Relaxed structures from a DFT study of interstitial O at the Si core of the Frank partial of vacancy type in SiC (P63mc)

They can include metastable forms and reference structures, such as a clean host or a free molecule. Learned potentials proposed many of the starting structures, and made any amorphous part.

The defect in the dipole's cell (C360OSi360, charge +2), relaxed in r2SCAN:
721
Lattice="15.9459 -19.0004 0.0069 16.0182 19.0004 0.1043 0 0 12.3107" pbc="T T T"
Si 21.268 -10.879 0.047
C 15.93 -9.08 0.033
Si 19.465 -8.442 0.048
C 14.182 -6.496 0.047
C 21.251 -8.988 0.053
Si 24.796 -8.02 0.071
C 19.462 -6.559 0.063
C 24.796 -6.135 0.072
Si 15.965 -5.937 0.06
Si 21.213 -5.885 0.069
C 16.007 -4.067 0.087
C 21.207 -4.031 0.08
C 10.7 -3.712 0.062
Si 17.764 -3.449 0.086
Si 22.933 -3.371 0.079
Si 12.537 -3.339 0.091
C 17.835 -1.575 0.106
C 22.974 -1.541 0.085
Si 21.239 -0.966 0.093
Si 16.099 -0.939 0.125
O 26.128 0.487 0.1
C 16.098 0.927 0.141
C 21.24 0.881 0.101
Si 24.632 1.305 0.093
Si 19.497 1.543 0.113
C 8.99 2.871 0.116
C 14.283 3.413 0.141
C 19.488 3.412 0.109
Si 10.732 3.753 0.144
Si 21.251 3.962 0.099
Si 16.018 4.06 0.123
C 10.689 5.613 0.11
Si 7.125 5.754 0.067
C 21.279 5.825 0.092
C 16.004 5.933 0.106
Si 12.455 6.383 0.109
Si 17.763 6.572 0.098
C 7.13 7.663 0.067
C 12.465 8.265 0.094
C 17.766 8.462 0.086
Si 10.658 8.695 0.088
Si 15.989 9.08 0.088
C 10.659 10.583 0.074
C 12.679 -1.513 0.164
Si 10.971 -0.868 0.22
Si 14.368 1.552 0.176
C 11.039 0.921 0.277
Si 9.22 1.029 0.39
Si 6.37 0.23 1.23
C 7.996 -3.323 1.412
Si 4.469 -2.307 1.433
C 4.51 -0.357 1.362
Si 27.472 0.577 1.43
C 16.816 -16.748 1.496
C 18.632 -14.196 1.531
C 13.246 -14.04 1.523
Si 15.051 -13.485 1.53
C 9.73 -11.111 1.533
Si 13.289 -10.825 1.548
C 7.942 -8.396 1.512
Si 11.508 -8.153 1.546
C 6.163 -5.679 1.486
Si 7.967 -5.228 1.47
C 2.64 -2.903 1.466
Si 0.862 0.328 1.469
C 6.36 2.288 1.485
Si 2.695 2.885 1.485
Si 20.42 -13.513 1.554
C 15.045 -11.574 1.552
C 20.406 -11.584 1.577
Si 18.611 -10.997 1.567
C 18.593 -9.101 1.582
C 13.261 -8.938 1.561
C 23.925 -8.734 1.605
Si 16.822 -8.463 1.578
Si 22.118 -8.299 1.598
C 16.827 -6.576 1.597
C 22.116 -6.425 1.608
C 11.509 -6.273 1.559
Si 18.59 -5.949 1.604
Si 13.327 -5.837 1.588
Si 23.868 -5.687 1.616
C 18.614 -4.077 1.624
C 13.382 -3.988 1.626
C 23.841 -3.85 1.624
Si 15.162 -3.423 1.631
Si 20.356 -3.429 1.625
Si 9.812 -3.012 1.605
C 29.14 -2.936 1.611
Si 25.46 -2.839 1.618
C 20.418 -1.567 1.649
Si 23.883 -1.076 1.638
C 30.996 -0.304 1.608
Si 22.08 1.448 1.635
C 27.389 2.513 1.611
Si 29.238 3.04 1.615
Si 8.044 3.315 1.631
C 22.105 3.305 1.637
Si 23.885 3.781 1.638
Si 18.626 4.055 1.644
C 8.035 5.226 1.618
C 23.932 5.625 1.63
C 18.637 5.928 1.635
Si 25.754 5.998 1.631
Si 9.779 6.106 1.642
Si 15.12 6.541 1.643
Si 20.41 6.502 1.625
C 9.798 7.993 1.628
Si 7.984 8.383 1.607
C 15.12 8.429 1.629
C 20.417 8.382 1.62
Si 23.992 8.718 1.624
Si 13.325 8.95 1.63
Si 18.653 9.075 1.622
C 13.315 10.856 1.616
C 18.643 10.973 1.611
Si 11.506 11.319 1.607
Si 22.2 11.412 1.609
Si 16.86 11.631 1.612
C 11.491 13.252 1.598
C 16.847 13.555 1.602
Si 13.23 14.085 1.605
Si 18.646 14.17 1.591
Si 15.015 16.749 1.595
C 15.256 -1.558 1.668
Si 13.531 -0.916 1.701
Si 18.672 -0.949 1.65
C 23.873 0.76 1.691
C 13.557 0.927 1.73
C 18.658 0.919 1.65
Si 16.926 1.561 1.671
C 11.674 3.326 1.694
C 16.883 3.438 1.66
Si 13.402 3.995 1.678
C 13.368 5.848 1.651
C 9.943 -1.179 1.789
Si 11.819 1.511 1.791
C 8.761 -0.068 2.042
C 7.286 -0.564 2.616
Si 7.183 -2.514 2.908
Si 3.596 0.307 2.94
C 14.067 -16.692 3.041
Si 15.909 -16.092 3.039
Si 8.843 -7.854 3.05
C 8.827 -5.957 3.026
Si 5.315 -4.951 3.018
C 5.35 -3.006 2.981
C 1.756 -0.325 2.993
C 3.605 2.239 3.015
Si 5.421 2.912 3.034
C 15.925 -14.174 3.065
Si 17.728 -13.554 3.074
Si 12.388 -13.303 3.066
C 17.72 -11.639 3.1
C 12.383 -11.396 3.081
Si 15.945 -10.973 3.096
Si 21.268 -10.882 3.124
Si 10.637 -10.575 3.073
C 15.93 -9.081 3.112
C 21.25 -8.993 3.13
C 10.596 -8.688 3.079
Si 14.172 -8.373 3.106
Si 19.467 -8.441 3.126
Si 24.797 -8.034 3.146
C 19.466 -6.555 3.141
C 14.182 -6.496 3.126
C 24.797 -6.159 3.148
Si 15.966 -5.937 3.139
Si 21.218 -5.88 3.149
Si 10.653 -5.576 3.097
Si 26.508 -5.244 3.141
C 10.699 -3.712 3.14
C 26.47 -3.29 3.135
Si 28.163 -2.347 3.13
C 28.042 -0.274 3.074
Si 30.031 0.368 3.113
C 5.393 4.875 3.085
Si 7.125 5.753 3.145
C 7.13 7.662 3.144
C 10.663 10.579 3.148
C 21.303 10.841 3.149
Si 19.538 11.583 3.148
C 14.152 13.497 3.146
C 19.53 13.503 3.133
Si 15.938 14.183 3.14
C 15.921 16.114 3.133
Si 17.75 16.748 3.112
C 16.008 -4.066 3.166
C 21.219 -4.018 3.164
Si 17.766 -3.446 3.168
Si 22.949 -3.355 3.179
Si 12.535 -3.339 3.169
C 17.838 -1.57 3.194
C 12.676 -1.513 3.242
C 23.033 -1.491 3.23
Si 16.102 -0.938 3.208
Si 21.266 -0.945 3.196
C 16.115 0.929 3.226
C 21.202 0.895 3.162
Si 19.486 1.548 3.184
C 8.99 2.871 3.194
C 24.698 3.106 3.203
Si 26.547 3.309 3.171
C 14.286 3.413 3.219
C 19.479 3.418 3.181
Si 10.731 3.753 3.222
Si 21.234 3.987 3.164
Si 16.022 4.059 3.201
C 26.607 5.226 3.163
C 10.689 5.613 3.188
C 21.273 5.842 3.162
C 16.007 5.932 3.183
Si 23.069 6.324 3.164
Si 12.456 6.382 3.187
Si 17.765 6.571 3.174
C 23.076 8.194 3.163
C 12.467 8.263 3.172
C 17.767 8.462 3.163
Si 10.66 8.691 3.164
Si 21.319 8.952 3.158
Si 15.99 9.08 3.165
C 15.975 10.983 3.153
Si 14.176 11.554 3.154
Si 10.969 -0.868 3.298
Si 14.377 1.552 3.257
C 11.037 0.921 3.356
Si 24.272 1.344 3.433
Si 9.219 1.028 3.468
Si 6.368 0.23 4.308
C 4.508 -0.359 4.442
Si 7.967 -5.229 4.548
C 7.996 -3.323 4.49
C 2.637 -2.905 4.545
Si 4.467 -2.308 4.511
Si 0.817 0.325 4.533
C 16.8 -16.755 4.572
C 18.627 -14.201 4.609
C 13.237 -14.051 4.601
Si 15.042 -13.492 4.608
Si 20.417 -13.516 4.631
C 15.041 -11.578 4.629
C 9.731 -11.113 4.61
Si 18.611 -10.998 4.645
Si 13.284 -10.833 4.625
C 13.259 -8.943 4.639
C 7.943 -8.394 4.589
Si 11.508 -8.154 4.624
C 11.509 -6.274 4.637
C 6.163 -5.68 4.563
Si 22.129 1.536 4.631
C 6.359 2.287 4.563
Si 2.686 2.879 4.562
C 20.404 -11.587 4.655
C 18.594 -9.1 4.66
C 23.924 -8.741 4.683
Si 16.824 -8.463 4.656
Si 22.115 -8.31 4.675
C 16.831 -6.574 4.675
C 22.11 -6.442 4.685
Si 18.594 -5.946 4.682
Si 13.326 -5.838 4.666
Si 23.861 -5.729 4.693
C 18.622 -4.071 4.702
C 13.381 -3.989 4.704
C 23.837 -3.91 4.7
Si 15.16 -3.423 4.708
Si 20.365 -3.417 4.706
Si 9.812 -3.013 4.683
Si 25.483 -2.988 4.691
C 29.108 -2.925 4.678
C 15.251 -1.558 4.744
C 20.439 -1.551 4.736
Si 24.182 -1.151 4.693
Si 18.687 -0.944 4.735
C 30.9 -0.308 4.664
C 25.317 0.396 4.673
Si 27.238 0.513 4.651
C 18.694 0.925 4.747
C 27.379 2.497 4.692
Si 29.21 3.022 4.692
Si 8.043 3.314 4.709
C 16.888 3.439 4.74
C 22.068 3.377 4.711
Si 23.85 3.818 4.706
Si 18.629 4.056 4.723
C 8.034 5.226 4.696
C 23.928 5.647 4.716
C 13.37 5.847 4.728
C 18.638 5.929 4.714
Si 25.75 5.995 4.701
Si 9.78 6.105 4.72
Si 15.121 6.54 4.721
Si 20.408 6.508 4.704
C 9.8 7.991 4.706
Si 7.984 8.378 4.685
C 15.122 8.427 4.707
C 20.416 8.387 4.698
Si 23.992 8.721 4.701
Si 13.327 8.947 4.707
Si 18.653 9.076 4.699
C 13.317 10.851 4.694
C 18.641 10.974 4.689
Si 11.508 11.309 4.686
Si 22.2 11.411 4.687
Si 16.859 11.631 4.69
C 11.489 13.237 4.676
C 16.844 13.554 4.68
Si 13.218 14.088 4.68
Si 18.644 14.17 4.67
Si 14.981 16.749 4.665
Si 13.528 -0.916 4.777
C 13.556 0.927 4.806
Si 16.945 1.563 4.761
C 11.675 3.326 4.771
Si 13.404 3.995 4.755
C 9.942 -1.179 4.866
Si 11.819 1.511 4.868
C 8.761 -0.069 5.12
C 7.286 -0.564 5.694
Si 7.183 -2.514 5.985
Si 3.584 0.305 6.011
C 14.055 -16.698 6.121
Si 15.895 -16.098 6.117
C 15.921 -14.178 6.142
Si 12.384 -13.316 6.144
Si 8.843 -7.854 6.128
C 8.826 -5.957 6.104
Si 5.314 -4.952 6.096
C 5.35 -3.008 6.058
C 1.728 -0.328 6.06
C 3.6 2.237 6.091
Si 5.418 2.91 6.111
Si 17.724 -13.557 6.151
C 17.718 -11.641 6.177
C 12.376 -11.406 6.16
Si 15.944 -10.974 6.172
Si 21.267 -10.885 6.202
Si 10.634 -10.577 6.152
C 15.93 -9.081 6.188
C 21.249 -8.997 6.209
C 10.595 -8.69 6.157
Si 14.171 -8.374 6.182
Si 19.469 -8.439 6.203
Si 24.799 -8.045 6.227
C 19.47 -6.551 6.219
C 14.183 -6.497 6.202
C 24.8 -6.175 6.228
Si 15.966 -5.937 6.216
Si 21.225 -5.876 6.224
Si 10.653 -5.576 6.175
Si 26.516 -5.266 6.23
C 16.008 -4.067 6.242
C 21.237 -4.006 6.235
C 10.699 -3.712 6.218
Si 17.764 -3.445 6.242
Si 12.534 -3.339 6.246
Si 22.977 -3.342 6.233
C 26.484 -3.325 6.23
Si 28.162 -2.341 6.224
C 23.141 -1.425 6.238
Si 21.343 -0.924 6.249
C 28.08 -0.274 6.222
Si 29.982 0.354 6.212
Si 24.769 1.218 6.232
C 24.645 3.026 6.243
Si 26.569 3.303 6.237
C 5.391 4.874 6.162
C 26.584 5.213 6.244
Si 7.124 5.752 6.223
C 21.271 5.857 6.248
Si 23.064 6.343 6.244
C 7.13 7.66 6.223
C 23.075 8.206 6.241
C 12.469 8.26 6.249
C 17.767 8.463 6.241
Si 10.663 8.688 6.243
Si 21.317 8.956 6.237
Si 15.989 9.08 6.243
C 10.666 10.574 6.229
C 21.302 10.843 6.228
C 15.973 10.984 6.231
Si 14.173 11.555 6.231
Si 19.538 11.584 6.225
C 14.144 13.502 6.222
C 19.53 13.503 6.21
Si 15.932 14.185 6.216
C 15.905 16.118 6.204
Si 17.738 16.746 6.185
C 17.83 -1.571 6.261
C 12.675 -1.513 6.319
Si 16.097 -0.938 6.28
C 16.109 0.928 6.297
C 21.372 0.923 6.259
Si 14.374 1.553 6.331
Si 19.561 1.559 6.269
C 8.99 2.871 6.272
C 14.287 3.413 6.297
C 19.484 3.423 6.264
Si 10.732 3.753 6.3
Si 21.227 4.005 6.254
Si 16.023 4.06 6.279
C 10.69 5.613 6.266
C 16.007 5.933 6.261
Si 12.457 6.381 6.265
Si 17.766 6.572 6.253
Si 10.968 -0.868 6.375
C 11.037 0.921 6.433
Si 9.218 1.029 6.546
Si 6.368 0.229 7.381
C 4.507 -0.359 7.511
C 16.799 -16.755 7.648
C 6.163 -5.68 7.641
Si 7.967 -5.229 7.626
C 7.995 -3.323 7.567
C 2.636 -2.905 7.616
Si 4.467 -2.309 7.585
Si 0.817 0.325 7.613
C 6.359 2.287 7.639
Si 2.686 2.879 7.639
C 18.627 -14.201 7.685
C 13.237 -14.051 7.681
Si 15.041 -13.492 7.684
Si 20.417 -13.516 7.709
C 15.041 -11.578 7.706
C 20.404 -11.587 7.734
C 9.731 -11.113 7.689
Si 18.61 -10.998 7.721
Si 13.284 -10.833 7.702
C 18.594 -9.1 7.736
C 13.259 -8.943 7.714
Si 16.824 -8.463 7.732
C 7.943 -8.394 7.668
Si 11.508 -8.154 7.701
C 11.509 -6.274 7.714
Si 13.326 -5.838 7.742
C 30.902 -0.309 7.747
Si 18.644 14.169 7.745
Si 14.981 16.748 7.746
C 23.924 -8.741 7.765
Si 22.115 -8.31 7.752
C 16.831 -6.574 7.751
C 22.11 -6.441 7.761
Si 18.594 -5.945 7.758
Si 23.86 -5.727 7.762
C 18.622 -4.071 7.774
C 13.381 -3.989 7.781
C 23.836 -3.909 7.765
Si 15.16 -3.423 7.785
Si 20.365 -3.416 7.768
Si 9.811 -3.012 7.76
Si 25.483 -2.987 7.771
C 29.109 -2.925 7.767
C 15.25 -1.558 7.819
C 20.439 -1.55 7.761
Si 24.181 -1.15 7.782
Si 18.687 -0.943 7.786
C 25.308 0.401 7.797
Si 27.235 0.515 7.797
C 18.692 0.925 7.797
Si 16.944 1.563 7.821
C 27.378 2.498 7.775
Si 29.21 3.022 7.768
Si 8.043 3.314 7.786
C 11.675 3.326 7.849
C 16.888 3.439 7.817
C 22.067 3.377 7.796
Si 23.85 3.816 7.785
Si 13.403 3.995 7.833
Si 18.629 4.057 7.806
C 8.034 5.226 7.773
C 23.928 5.646 7.77
C 13.37 5.847 7.807
C 18.637 5.93 7.794
Si 25.749 5.994 7.791
Si 9.78 6.105 7.797
Si 15.121 6.54 7.799
Si 20.408 6.508 7.79
C 9.8 7.991 7.784
Si 7.984 8.379 7.765
C 15.122 8.427 7.785
C 20.416 8.387 7.78
Si 23.992 8.721 7.781
Si 13.327 8.947 7.785
Si 18.653 9.076 7.779
C 13.317 10.851 7.772
C 18.641 10.974 7.767
Si 11.508 11.309 7.771
Si 22.2 11.411 7.766
Si 16.859 11.631 7.767
C 11.489 13.237 7.771
C 16.844 13.554 7.754
Si 13.218 14.088 7.763
C 9.941 -1.179 7.944
Si 13.528 -0.916 7.854
C 13.556 0.927 7.881
Si 11.819 1.511 7.945
Si 22.125 1.536 7.887
C 8.76 -0.068 8.197
C 7.284 -0.563 8.771
C 5.349 -3.007 9.134
Si 7.183 -2.514 9.062
C 1.756 -0.326 9.126
Si 3.595 0.306 9.083
Si 24.269 1.343 9.055
C 14.067 -16.692 9.201
Si 15.909 -16.092 9.195
C 15.925 -14.174 9.219
Si 17.728 -13.554 9.228
Si 12.387 -13.303 9.223
C 12.383 -11.396 9.239
Si 15.945 -10.973 9.248
Si 10.637 -10.575 9.23
C 10.596 -8.688 9.235
Si 8.843 -7.854 9.207
C 8.826 -5.957 9.183
Si 5.314 -4.951 9.173
C 3.605 2.239 9.166
Si 5.421 2.912 9.188
C 5.393 4.875 9.24
C 17.72 -11.639 9.254
Si 21.268 -10.882 9.281
C 15.93 -9.081 9.265
C 21.25 -8.993 9.288
Si 14.172 -8.373 9.258
Si 19.467 -8.44 9.28
Si 24.797 -8.034 9.307
C 19.466 -6.555 9.296
C 14.182 -6.496 9.279
C 24.797 -6.158 9.308
Si 15.966 -5.937 9.292
Si 21.218 -5.879 9.299
Si 10.653 -5.576 9.252
Si 26.508 -5.244 9.319
C 16.008 -4.066 9.318
C 21.219 -4.017 9.307
C 10.699 -3.712 9.295
Si 17.766 -3.446 9.316
Si 22.949 -3.353 9.288
Si 12.535 -3.339 9.323
C 26.47 -3.289 9.325
Si 28.164 -2.349 9.316
C 17.837 -1.57 9.327
C 23.035 -1.487 9.25
Si 21.266 -0.944 9.302
Si 30.035 0.369 9.308
C 8.99 2.871 9.349
C 24.699 3.106 9.285
Si 26.546 3.308 9.303
C 19.479 3.418 9.348
Si 21.234 3.987 9.345
C 26.607 5.225 9.325
C 10.689 5.613 9.343
Si 7.125 5.753 9.301
C 21.273 5.842 9.334
C 16.007 5.932 9.339
Si 23.069 6.324 9.323
Si 12.456 6.382 9.342
Si 17.765 6.571 9.332
C 7.13 7.662 9.301
C 23.076 8.194 9.318
C 12.467 8.263 9.327
C 17.767 8.462 9.32
Si 10.66 8.692 9.322
Si 21.319 8.952 9.317
Si 15.99 9.08 9.321
C 10.663 10.579 9.31
C 21.303 10.841 9.306
C 15.974 10.983 9.309
Si 14.176 11.554 9.308
Si 19.538 11.583 9.303
C 14.152 13.497 9.298
C 19.53 13.503 9.287
Si 15.938 14.182 9.291
C 15.921 16.114 9.275
Si 17.749 16.747 9.258
C 12.676 -1.513 9.397
Si 16.101 -0.938 9.352
C 28.044 -0.276 9.364
C 16.113 0.929 9.368
C 21.199 0.895 9.355
Si 19.484 1.548 9.355
Si 14.376 1.552 9.405
C 14.286 3.413 9.374
Si 10.731 3.753 9.377
Si 16.022 4.059 9.357
Si 10.969 -0.868 9.453
C 11.036 0.921 9.51
Si 9.218 1.029 9.623
Si 6.369 0.23 10.46
C 7.995 -3.322 10.645
C 4.509 -0.357 10.591
C 16.816 -16.749 10.724
C 7.942 -8.396 10.745
C 6.163 -5.679 10.719
Si 7.967 -5.228 10.703
C 2.639 -2.904 10.695
Si 4.469 -2.307 10.664
Si 0.863 0.327 10.676
C 6.36 2.288 10.717
Si 2.695 2.884 10.716
C 18.632 -14.196 10.763
C 13.245 -14.042 10.759
Si 15.05 -13.486 10.763
Si 20.42 -13.513 10.786
C 15.044 -11.574 10.784
C 20.406 -11.584 10.811
C 9.73 -11.111 10.765
Si 18.611 -10.997 10.798
Si 13.289 -10.825 10.779
C 18.593 -9.101 10.813
C 13.261 -8.938 10.791
C 23.925 -8.734 10.843
Si 16.822 -8.463 10.809
Si 22.118 -8.298 10.829
Si 11.508 -8.153 10.779
C 16.827 -6.576 10.829
C 22.116 -6.424 10.839
C 11.509 -6.273 10.792
Si 18.59 -5.949 10.836
Si 13.327 -5.837 10.82
Si 23.868 -5.686 10.839
C 23.842 -3.848 10.842
Si 20.356 -3.429 10.849
Si 9.812 -3.012 10.838
C 29.14 -2.937 10.834
Si 25.461 -2.839 10.846
C 20.417 -1.567 10.849
Si 23.885 -1.075 10.844
C 30.996 -0.305 10.802
C 23.879 0.761 10.803
Si 29.239 3.038 10.847
Si 7.984 8.383 10.843
C 13.315 10.856 10.85
C 18.643 10.973 10.845
Si 11.506 11.319 10.85
Si 22.201 11.412 10.843
Si 16.86 11.631 10.845
C 11.491 13.252 10.849
C 16.846 13.554 10.832
Si 13.23 14.085 10.837
Si 18.646 14.17 10.823
Si 15.015 16.748 10.816
C 18.614 -4.077 10.852
C 13.382 -3.988 10.858
Si 15.162 -3.423 10.862
C 15.256 -1.557 10.895
Si 13.531 -0.916 10.931
Si 18.672 -0.949 10.871
C 18.656 0.919 10.893
Si 22.082 1.447 10.875
Si 16.925 1.561 10.91
C 27.385 2.508 10.856
Si 8.044 3.315 10.864
C 11.674 3.326 10.926
C 22.105 3.305 10.87
C 16.883 3.438 10.897
Si 23.886 3.781 10.853
Si 13.402 3.995 10.91
Si 18.626 4.055 10.885
C 8.035 5.226 10.851
C 23.933 5.625 10.857
C 13.368 5.848 10.884
C 18.637 5.928 10.873
Si 25.754 5.998 10.861
Si 9.779 6.106 10.875
Si 15.12 6.541 10.876
Si 20.41 6.502 10.869
C 9.798 7.993 10.862
C 15.12 8.429 10.862
C 20.417 8.383 10.858
Si 23.992 8.717 10.858
Si 13.325 8.95 10.863
Si 18.653 9.075 10.857
C 9.943 -1.179 11.022
Si 27.486 0.574 11.009
C 13.557 0.927 10.957
Si 11.819 1.511 11.021
C 8.761 -0.068 11.275
C 7.286 -0.562 11.849
Si 7.183 -2.513 12.14
C 5.35 -3.006 12.213
C 1.759 -0.323 12.215
Si 3.598 0.308 12.167
C 3.608 2.241 12.246
C 14.097 -16.685 12.276
Si 15.924 -16.081 12.272
C 15.934 -14.166 12.297
Si 17.733 -13.549 12.306
Si 12.398 -13.288 12.3
C 17.722 -11.636 12.332
C 12.389 -11.387 12.315
Si 15.947 -10.971 12.327
Si 10.637 -10.575 12.307
C 10.596 -8.688 12.312
Si 14.172 -8.372 12.337
Si 8.843 -7.855 12.283
C 8.827 -5.957 12.26
Si 10.653 -5.576 12.33
Si 5.315 -4.95 12.251
Si 5.422 2.912 12.266
C 5.394 4.877 12.318
Si 17.754 16.75 12.341
Si 26.508 -5.208 12.386
C 26.474 -3.209 12.386
Si 28.239 -2.338 12.379
C 28.417 -0.284 12.374
Si 30.175 0.358 12.365
C 24.737 3.11 12.401
Si 26.572 3.364 12.394
C 26.619 5.255 12.399
Si 23.073 6.316 12.399
C 23.077 8.189 12.396
Si 21.32 8.952 12.393
C 21.304 10.84 12.383
C 15.975 10.983 12.386
Si 14.177 11.555 12.386
Si 19.539 11.583 12.381
C 14.156 13.498 12.377
C 19.53 13.504 12.365
Si 15.941 14.183 12.371
C 15.926 16.117 12.359
